At the r²SCAN level, Sc5Rh2Pt (space group I4/mcm) shows an interband ε2 (3 eV) of 16 and an interband ε2 (5 eV) of 7.5.